According to ωB97X-D3(BJ), gaseous Ru(CO)3(PH3)⁺ (doublet, cation of: tricarbonyl(phosphine)ruthenium) has a largest ∠C–Ru–P of 180 °.